Ag3Cu3Sn2 (space group Pm) | SCAN (remark: doubtful: it includes the strain energy of another functional's geometry) | formation energy: 0.09 eV atom⁻¹
ScInN2 (space group P3m1) | PBE | formation energy: -0.78 eV atom⁻¹
Sr3O2Se (space group P-3m1) | LAK | formation energy: -2.63 eV atom⁻¹
Pb2TiCrO6 (space group No. 123) | PBE | formation energy: -1.91 eV atom⁻¹